Computed values

Ru4ZnGa5 (P4/mmm, no. 123) by PBEsol => elastic stiffness c33 292.3 GPa, elastic stiffness c44 75.72 GPa, polycrystalline Poisson's ratio ν (Hill average) 0.316, isotropic aggregate VP 5.380 km/s, transverse acoustic velocity vT in polycrystalline form 2.788 km/s, Debye temperature (elastic) 389.1 K
C4H10O (P1) by SCC-DFTB+LJ (tight binding) => computed VBM–CBM gap 11.48 eV